Computed values

According to r2SCAN+rVV10, the reaction Y(HCOO)3* → Y vacancy + Y(HCOO)3(g) at a top Y atom (originally bonded to 8 F) on YF3(010) (1.66 nm² cell) (remark: not checked against measurements; a state may be metastable) has a desorption energy of the volatile etch product of 6.40 eV.
According to HSE06 ΔSCF on r2SCAN+rVV10 geometries, a C atom (in C5H8O2; bonded to 3 H and C; one of 2 alike) of reacted acetylacetone (enol) (inserted into a surface Si-Si bond) on Si(100)-(2×1) with one NH2 and one H coadsorbed on each dimer in a non-alternating arrangement along the row (areal coverage of 0.85 per square nanometer) (remark: not checked against measurements; other products may be lower) has a C 1s chemical shift relative to C bonded to 3 H and C in gas-phase Hacac, mean of 2 such atoms of -1.66 eV.
According to DFT-r2SCAN, Cl diffusion along the Σ17 (410)[001] symmetric tilt grain boundary in fcc Cu (remark: this method missed its lab check; may depend on the cell's width) has a Q ∥ [001] (incl. any defect formation) of 1.24 eV, a change in diffusion activation energy from bulk to boundary (direction of lowest activation energy) of -0.20 eV and a minimum Q_gb plus segregation energy, relative to lattice diffusion of -1.82 eV.
At the r2SCAN with HSE06 band edges level, a substitutional hydrogen impurity at the arsenic site (HAs) in luzonite-type AlGa3As4 (ordered alloy) (remark: a further charge may be stable) shows a highest stable charge state of 2 e and a lowest stable charge state of -2 e.
At the r2SCAN+rVV10//rev-vdW-DF2 level, Ir(acac)(CO)2* = Ir(acac)(CO)* + CO* on Al-covered Ir(211), 4.4 Al per nm² (1.82 nm² cell, acac: acetylacetonate) (remark: the same calculation in rev-vdW-DF2 missed its lab check on clean surfaces' barriers; an adsorbed state may be short-lived; only an estimate, as no saddle converged) shows an activation energy from the adsorbed reactant of 0.93 eV.
At the DFT-HSE06 level, the complex formed by a substitutional sulfur impurity at the carbon site and a missing silicon atom (SC–VSi) in 4H-SiC (4H polytype, charge +1, spin 3/2, on the hexagonal site of Si and the quasi-cubic site of C, about Cs symmetry, nucleus: Si with 4 C at 1.85 to 1.89 Å, 1.85 Å from the atom with the most spin, mean of 2 alike) (remark: a state with opposed spins is lower; the ground state is unsure) shows a ∫(ρ↑ − ρ↓) dV over the atom's Voronoi cell of 0.012 electrons, a s-orbital spin population in the atom's PAW sphere of -0.004 electrons, an integrated p spin density inside the atomic PAW sphere of -0.008 electrons and a d-orbital spin population in the atom's PAW sphere of 0.012 electrons.
At the PBEsol ΔSCF on r2SCAN+rVV10 geometries level, a surface O atom (bonded to Si, and to Sn of the adsorbate; accepting an H bond from O; 0.4 Å below the adsorbate-free surface's top heavy atom) beside the adsorbed product of the step O-H* + Sn(NMe2)4 → O-Sn(NMe2)3* + HNMe2 on amorphous SiO2 surface at a coverage of 4.1 OH per nm² (areal coverage of 0.69 per square nanometer) (remark: its lab check passed, but had no case like this; one small patch, and a learned potential made the glass; the surface is metastable, as it has a lower form; the product may have lower forms) shows a BE(O 1s) relative to E_vac of the surface prior to adsorption (single-line experimental calibration) of 537.34 eV and an O 1s BE shift from the substrate signal of -0.82 eV.
According to RPBE-D3//r2SCAN+rVV10, AlMe2(OiPr) adsorbed on GaN(0001), with OH on three in four of the top Ga atoms and H2O on the rest (coverage 0.95 per nm², reacted: AlC5H14O (with H from the surface, on O)) (remark: not checked against measurements; the slab has an unscreened polarization field; counts from the monomer, though the vapour can be largely dimers; the surface is metastable, as it has a lower form; other products may be lower) has a reactive adsorption energy relative to the gas-phase molecule (negative = exothermic) of -1.83 eV.
According to DFT-HSE06, thulium-doped HfO2, monoclinic P21/c polymorph, 6.25% cation-site substitution, 1.56% of O sites vacant as compensation (relaxed lattice parameters and positions (zero stress), one Hf30Tm2O63 SQS, no configurational averaging) (remark: not checked against measurements; 4f levels left out) has a theoretical bandgap energy (counting any defect levels) of 5.18 eV.
According to DFT-PBEsol, Ag₁ on hydroxylated α-Al2O3(0001) (15.3 bridging OH nm⁻²) (remark: the same calculation in r2SCAN+rVV10 missed its lab check on metal adatoms) has a ΔE_ads from the free atom (negative = exothermic) of -0.453 eV and an adsorption energy from the free atom, in one structure with a surface group's bond to H opened of 0.570 eV.
At the r2SCAN on HSE06 geometries level, N on O's site next to Si on La's site in hexagonal La2O3 [P-3m1] (charge -1, spin 1/2, on the O site with 4 La at a mean 2.39 Å, about C1 symmetry, nucleus: N with 1 Si at 1.70 Å and 3 La at 2.50 to 2.58 Å, part of the defect, 4.24 Å from the atom with the most spin) (remark: this charge is never the stable one; the cell is far too small for this state; in a test radical the isotropic part was over 25% off the all-electron value) shows an isotropic hyperfine parameter A_iso of ¹⁴N of 0.41 MHz and an axial part b of the ¹⁴N hyperfine interaction (A∥ = a_iso + 2b) of 0.05 MHz.
At the DFT-HSE06 level, the complex formed by arsenic on the gallium site and a substitutional boron impurity at the gallium site (AsGa–BGa) in GaAs (charge +1, spin 1/2, about Cs symmetry, nucleus: As with 1 B at 2.14 Å and 3 Ga at 2.49 Å, 3.43 Å from the atom with the most spin) (remark: the isotropic part lacks core polarization; in a test radical the isotropic part was over 25% off the all-electron value) shows an A_iso(⁷⁵As) of 90.1 MHz and an axial component T of the As-75 hyperfine tensor (A∥ = a_iso + 2T) of 5.79 MHz.
At the r2SCAN+rVV10 + harmonic transition-state theory on rescaled r2SCAN geometries and vibrations level, I migration by the interstitial mechanism in RhSi [Pnma] (at rest I takes a site of Si and pushes that atom out, in the fastest direction, along [010], under 1 bar of I2, as if the solution stayed dilute and no compound formed) (remark: not checked against measurements; the lowest interstitial has a host atom off its site, which may take a high barrier to reach; the small cell strains the interstitial, raising its energy; the small cell strains the saddle, raising its energy; one saddle of the network is mostly a move of host atoms, with an assumed prefactor; a lower path may have been missed) shows a log10 P (permeability in atoms/m/s, T = 100 °C) of -101.8, a log10 P (permeability in atoms/m/s, T = 400 °C) of -49.0 and a log10 P (permeability in atoms/m/s, T = 800 °C) of -24.4.
At the DD-PBE0 on HSE06 geometries level, the complex formed by a substitutional calcium impurity at the hafnium site and a substitutional tungsten impurity at the hafnium site (CaHf–WHf) in monoclinic HfO2 [P21/c] (charge +1, spin 1/2, about C1 symmetry, nucleus: O with 3 Hf at 2.04 to 2.19 Å, 2.8 Å from the atom with the most spin) (remark: this charge is never the stable one) shows an isotropic ¹⁷O HFCC of -7.34 MHz, an A_dip(¹⁷O) (A∥ = A_iso + 2A_dip) of -7.18 MHz and a ∫(ρ↑ − ρ↓) dV over the atom's Voronoi cell of 0.040 electrons.
At the ωB97M-V/SMD//B3LYP-D4 level, the aqueous cleavage of the Si-Si bond of Si(SiH3)3-SiH3 (a cluster model of silicon) by water (helped by H3PO4) (3 further explicit waters, etchant at 1 mol/L, associative path) (remark: this method missed its lab check) shows an electronic energy of the reactant complex relative to the isolated reactants of -29.9 kJ mol⁻¹, a ΔE_el(separated reactants → TS1, Si–O formation + 2 H transfers) of 105.3 kJ mol⁻¹, a first-intermediate (adduct) electronic energy relative to the free reactants of 101.4 kJ mol⁻¹, a TS2 electronic energy referenced to the free reactants (Si-Si bond-breaking step) of 124.2 kJ mol⁻¹, an electronic energy of the second intermediate (bond cleaved, new group on the central atom) relative to the separated reactants of 112.3 kJ mol⁻¹ and a TS3 electronic energy relative to the sum of the isolated reactant energies (2-fold H transfer) of 117.6 kJ mol⁻¹.
At the ωB97M-V//r2SCAN+rVV10 level, (dimethylamino)silane (DMAS) adsorbed on the bare GaP(110) surface (molecularly adsorbed at 0.80 per nm²) (remark: the same calculation in r2SCAN+rVV10 missed its lab check) shows an adsorption energy, negative when adsorption is favourable of -1.12 eV.
At the optB88-vdW//rev-vdW-DF2 level, the elementary step CH3CH2OH* → CH3CHOH* + H* on Cl-covered Mo(110) with 8.9 preadsorbed Cl atoms per nm² (A = 1.12 nm²) (remark: the same calculation in rev-vdW-DF2 missed its lab check on clean surfaces' barriers; the layer rearranges into a higher form than its reference, and a lower one may exist; an adsorbed state may be short-lived; only an estimate, as no saddle converged) shows a transition-state energy relative to the separately adsorbed products of 0.04 eV.
According to G0W0@ωB97X-D3(BJ)//ωB97X-D3(BJ), gaseous PtI2 (name: platinum diiodide) (remark: not checked against measurements) has a binding energy of the occupied level numbered 13 from the HOMO, degenerate sets counted once of 21.0 eV, a binding energy of the occupied level numbered 14 from the HOMO, degenerate sets counted once of 21.5 eV and a binding energy of the occupied level numbered 15 from the HOMO, degenerate sets counted once of 22.0 eV.
At the DFT-r2SCAN level, an In atom (bonded to 6 O at 2.08 to 2.50 Å) in amorphous In-Ga-Zn-O (In:Ga:Zn = 3:2:1) (quenched, defect-free, sample ID 6) (remark: such values missed their lab check, which had only other elements; a learned potential made the glass) shows a ¹¹⁵In NMR quadrupolar coupling parameter C_Q of 252 MHz and an EFG tensor asymmetry of 0.31.
At the LAK with a full core hole on r2SCAN geometries level, an O atom (of a hydroxyl; neighbours Zn at 2.08 Å (which has 4 O), Zn at 2.11 Å (4 O), In at 2.13 Å (5 O); H at 0.988 Å; 0.99 Å from the defect) at interstitial H (charge +1; as a hydroxyl; nearest metals Zn at 2.4 Å, Zn at 2.6 Å, Ga at 2.6 Å, In at 2.8 Å and Ga at 2.8 Å) in amorphous In-Ga-Zn-O (In:Ga:Zn = 1:1:2) (remark: such values missed their lab check; a learned potential made the glass) shows an O K-edge onset energy relative to that of the same atom in the defect-free cell of 2.53 eV and a defect-induced shift of the same atom's O K-edge absorption centroid of 0.93 eV.
According to r2SCAN on HSE06 geometries, the complex formed by a substitutional calcium impurity at the aluminum site and a substitutional sulfur impurity at the nitrogen site (CaAl–SN) in AlN (charge +1, spin 1/2, about Cs symmetry, nucleus: N with 4 Al at 1.86 to 1.91 Å, 2.78 Å from the atom with the most spin, mean of 2 alike) has a quadrupolar coupling constant C_Q for nitrogen-14 of 0.06 MHz and a ∫(ρ↑ − ρ↓) dV over the atom's Voronoi cell of 0.064 electrons.
According to BEEF-vdW on rev-vdW-DF2 geometries, an ordered monolayer of the carboxylic acid C3H6O2 (R-COOH → RCOO* + ½ H2, R = ethyl) on clean Ni(111) (packing density 5.5 molecules/nm², 2 per supercell) (remark: not checked against measurements; uncertain by about 0.2 μB) has a change in the ferromagnetic slab's spin magnetic moment on monolayer formation of 0.2 μB per molecule.
According to ωB97M-V/SMD//B3LYP-D4, Si(NH2)3-N(SiH3)2 + H2O2 (O-O intact) in aqueous solution, Si-N bond cleavage (silicon nitride cluster model) (extra explicit waters: 3, etchant: 1 M, mechanism: associative) (remark: this method missed its lab check; probably overstates the barrier, as another protonated group would leave first; rough, as its top isn't a saddle; ωB97M-V's Si-N barriers are far below those from measured etch rates) has a Gibbs free energy of activation ΔG‡ at 25 °C for the greatest climb from the reactants or any previously reached minimum (whether or not on the path) of 79.0 kJ mol⁻¹, a log10(k_Eyring/s⁻¹) per bond at 25 °C with 1 mol/L etchant of -1.1 and a log10 k_Eyring (second order, per bond, k in L mol⁻¹ s⁻¹, dilute limit, 25 °C) of 2.6.
According to DFT-HSE06, substitutional Ag on the Mo site in freestanding 2H-MoTe2 monolayer (remark: not checked against measurements) has a neutral defect formation energy E_f with respect to fcc silver and bcc molybdenum of 3.95 eV.